MoO2Cl2 adsorbed on a full inhibitor layer of 1,2-ethanedithiol (bound by ethanedithiol → C2H5S2* + ½ H2; 3.4 per nm²) on bare TiN(100) slab (1.78 nm² surface unit cell) was studied in transition-state theory on optB88-vdW//r²SCAN+rVV10 (remark: not checked against measurements; the inhibitors move aside, over an unknown barrier; the reference layer relaxed to a lower form; with estimated vibrations), where its Arrhenius activation energy E_a,des for desorption of the intact molecule, T = 400 °C equals 1.89 eV, its log10[k_des,mol (s⁻¹)] at 250 °C equals 0.9, its log10[k_des,mol (s⁻¹)] at 400 °C equals 5.0 and its log10[k_des,mol (s⁻¹)] at 550 °C equals 7.6.

HfCl4 adsorbed on a full inhibitor layer of FC6H4NH2 (bound by FC6H4NH2 + OH* → C6H5NF* + H2O; 3.3 per nm²) on OH-terminated amorphous HfO2 (6.7 OH nm⁻²) (supercell area 1.19 nm², p_gas = 10 Pa) was studied in transition-state theory on rev-vdW-DF2//r²SCAN+rVV10 (remark: not checked against measurements; it binds more strongly between the inhibitors; one patch of a glass that a learned potential made; rates may be too high at low temperature; with estimated vibrations), where its base-10 logarithm of the equilibrium fractional coverage of the intact adsorbate at 250 °C, without reactions equals -8.6.